Simulation summary

C-doped Mo Σ13(134) GB (interstitial site 1) by r²SCAN → excess volume V_ex 0.299 angstrom, specific resistance AR 0.823 fΩ m²
P impurity occupying Si site 1 in atomic plane 1 of an amorphous Ti0.62(Si,Ge)0.38 contact to Si0.5Ge0.5 (sample 3, neighbouring atoms: 3 Ti, 2 Ge and 1 Si) by r²SCAN → ΔV (doped − undoped) -1.47 Å^3, energy retained once the dopant has been removed 5e-05 eV, unsigned residual change in volume following dopant removal 0.0061 Å^3